Calculations on BaAg$_2$GeS$_4$ [I$\bar{4}$2m] with hybrid DFT (HSE06) yield a theoretical direct band gap of 2.17 eV.
With DFT (r2SCAN), we obtain for BaCuSi2O6 [I4/mmm] a mass per unit volume of 4.22 g/cm³, an energy relative to competing phases of 7 meV per atom and an atomization energy per atom of 5.92 eV/atom.
Calculations on hcp iridium [P6$_3$/mmc] with DFT-PBEsol yield a formation energy per atom of 0.1 eV/atom.
With r2SCAN+rVV10, we obtain for Zn$_{15}$RhTe$_{16}$ [I$\bar{4}$2m] a mass per unit volume of 5.81 g/cm³ and an atomization energy per atom of 2.68 eV/atom.
With hybrid DFT (HSE06), we obtain for Na$_2$Ba$_2$YB$_3$N$_6$ [Fmmm] a theoretical energy gap of 2.9 eV.
Calculations on Cs$_8$Na$_4$La$_4$H$_8$OF$_{14}$ [Pmm2] with r2SCAN0 yield a formation energy per atom of -2.4 eV/atom.
Calculations on MgAl2SnN4 [I-4] with DFT (r2SCAN) yield a mean atomic volume of 12 Å³ per atom.
Calculations on the (100) surface of CuBS$_2$ [P4$_1$2$_1$2] with r2SCAN+rVV10 yield an ionization potential of 5.3 eV.